DFT results

Q: What does r²SCAN give for the Σ3 (7 7 -11)/(-5 -5 13)[1-10] asymmetric tilt grain boundary in fcc Cu (remark: not checked against measurements; a lower structure may exist)?
A: The work of separation per unit area is 2.93 J/m2.

Task: estimate the RPBE result for the Σ9 (7 7 10)/(-1 -1 14)[1-10] asymmetric tilt grain boundary in bcc Ta (remark: not checked against measurements; the work of separation may be too high; may not be converged; may depend on the cell's size).
Answer: work of separation per unit area 3.85 J/m2

Task: estimate the RPBE result for the Σ19 (116)[1-10] symmetric tilt grain boundary in bcc Mo (remark: not checked against measurements).
Answer: work of separation per unit area 4.00 J/m2

Q: What does GGA-PBEsol give for the Rh (FCC) Sigma 13 (431) STGB with tilt axis [-111] (remark: not checked against measurements; the work of separation may be too high)?
A: The work of separation per unit area is 4.09 J/m2.